First-principles data

| Crystal | Space group | Case | Theory | Remark | Result |
|---|---|---|---|---|---|
| reaction Ir(MeCp)(cod)* → Ir(cod)* + (MeCp)* on Ir(211) precovered with 5.5 H per nm² | - | 1.82 nm² cell, cod: 1,5-cyclooctadiene | harmonic transition-state theory on rev-vdW-DF2 | this method missed its lab check on clean surfaces' barriers; any barrier to entering the layer is left out; may be too fast, as any rise to the separated fragments isn't counted | log10 γ (reaction probability per gas-phase collision with the surface, no blocking by the layer, 300 °C) 0.0 |
| BN | - | recoiling N atom, hexagonal BN structure, bonded to 3 B, 192-atom cell at 0 K, at r2SCAN+rVV10's lattice, kicked about 3° off [11-20], 33° from pointing at a bonded neighbour, on a line that passes 0.1 Å from the N atom 2.5 Å ahead, one trajectory after a recoil of 32.6 eV | r²SCAN molecular dynamics | - | potential energy relative to the perfect crystal at 2.66 fs 8.33 eV; potential energy relative to the perfect crystal at 3.76 fs 12.28 eV; potential energy relative to the perfect crystal at 5.64 fs 12.86 eV; potential energy relative to the perfect crystal at 7.93 fs 17.81 eV; potential energy relative to the perfect crystal at 11.66 fs 22.58 eV; potential energy relative to the perfect crystal at 17.36 fs 23.37 eV |
| silver (111) surface, bare before adsorption, with 4.6 × 10¹⁴ F atoms/cm² adsorbed | - | 0.86 nm² surface cell | RPBE//r²SCAN+rVV10 | r2SCAN+rVV10 missed its lab check on level shifts | Φ 5.70 eV; Δφ vs. the unmodified surface 1.44 eV |
| bare Mo(110) slab | - | O atom (bonded to C, and to 2 Mo of the surface) of intact adsorbed COS, areal coverage of 0.89 per square nanometer | r²SCAN on r²SCAN+rVV10 geometries | partly dissociated, with a bond stretched by over 18%; at best metastable, as a reacted form is lower | initial-state Bader charge of O (no core hole) -1.15 e; Bader charge of O with the core hole (hole charge included) -0.76 e; Bader electrons gained by the adsorbate upon core-hole creation (overestimates the charge transfer) 0.77 |
| non-crystalline In–Ga–Zn oxide with [In]:[Ga]:[Zn] = 3:1:2 | - | In atom (with a share of the trapped electrons; neighbours O at 2.15, 2.17 and 2.41 Å; nearest metal Zn at 2.99 Å; 1.99 Å from the defect) at an O vacancy holding one H (charge -1; as H on metal; the missing O was bonded to 1 In and 3 Zn; nearest metals Zn at 1.7 Å, Zn at 1.9 Å, In at 2.0 Å, Zn at 2.1 Å and Zn at 3.3 Å) | LAK ΔSCF on r²SCAN geometries | not checked against measurements; a learned potential made the glass; it may ionize in a larger cell; metals trap two of the electrons, and in HSE06 such forms are almost never as stable as charge +1; without the cell's charged background, about 0.2 eV higher per unit of positive charge | In 3d BE shift vs. mean In BE of the defect-free film -0.66 eV |
| SiO2 on the polar faces of 4H-SiC (model 4) | - | regular C-C bond with added 2 H (charge +2; 0.1 Å into the 4H-SiC from the interface at the Si face (0001) of 4H-SiC; nearest its centre are C at 1.2 Å, H at 1.8 Å and Si at 1.8 Å) in a stack | PBEsol on HSE06 geometries | atoms' shifts narrowly missed their lab check; one small model of the interface; a bond of the stack has broken; the named bond stays whole, and another breaks | defect-induced initial-state O 1s core-level shift for one atom 5.9 Å from the defect center 1.46 eV |
| dissociation of adsorbed CH3CH2CHC into adsorbed CH3CHCHC and H on Mo/Si-terminated tetragonal MoSi2(110) | - | - | RPBE//rev-vdW-DF2 | not checked against measurements | ΔE_r (each adsorbed species calculated separately) 0.28 eV |
| triclinic Ge4Se3S | P-1 | Cd-for-Ge substitution (CdGe), ordered alloy, Wyckoff position 2i with 1 S and 2 Se neighbors at an average distance of 2.53 Å | DD-RSH-CAM | - | closest cadmium–sulfur distance, charge state 0 2.57 Å; Cd off-site displacement, q = 0 0.05 Å; closest cadmium–sulfur distance, charge state -2 2.72 Å; Cd off-site displacement, q = -2 0.29 Å |
| baddeleyite (zirconia) | - | C at an interstitial site (C_i), N↑ − N↓ equivalent to 0 μB at q = 0 and 1 μB at q = -1, higher-lying local minimum at q = 0 | HISS | one charge is never the lowest (negative U) | configuration coordinate displacement ΔQ for the 0/-1 transition 2.81 amu^½ Å; max. atomic displacement, 0/-1 0.41 Å |
| Si–O bond-breaking reaction of HF with the tin silicate cluster SiF3-OSn(OH)3 in water | - | extra explicit waters: 3, etchant: 1 M, mechanism: associative | ωB97M-V/SMD//B3LYP-D4 | this method missed its lab check; includes the metal's uptake of water; the metal may hold too few waters; forms with a further bridge, which can be much lower, were left out | electronic energy of the pre-reaction complex with respect to the separated reactants -110.6 kJ/mol; E_elec rel. to isolated reactants (TS1, Si-F formation/H transfer) -103.0 kJ/mol; relative electronic energy of the first intermediate (adduct, separated reactants = 0) -135.0 kJ/mol; ΔE(TS2, 2 H transfers) relative to separated reactants -98.9 kJ/mol; electronic energy of the second reaction intermediate (adduct) measured from the reactants at infinite separation -121.6 kJ/mol; ΔE_el(TS3, Si–O formation) vs. separated reactants -108.3 kJ/mol |
| bare Cu(100) slab | - | C atom (in C6H18N3Ti; bonded to 3 H and N; one of 6 alike) of the adsorbed product of the step Ti(NMe2)4 → Ti(NMe2)3* + NMe2*, areal coverage of 0.99 per square nanometer | RPBE ΔSCF on r²SCAN+rVV10 geometries | its lab check passed, but had no case like this; the product may have lower forms; the hole is probably overscreened in this small cell; a charge-transfer final state, so the main line may lie higher | BE(C 1s) relative to the Fermi edge with single-line experimental calibration 286.23 eV |
| bare tungsten (110) substrate | - | band of the C-O stretch of CO bonded to Mo (the 3rd highest in wavenumber of 3 such; one mode per cell) at the reacting site after the step Mo(CO)6 → Mo(CO)5* + CO*, cell area 1.1 nm² | rev-vdW-DF2 | not checked against measurements; the product may have lower forms | IR band intensity per simulation cell (electric field along the surface normal) 38 km/mol |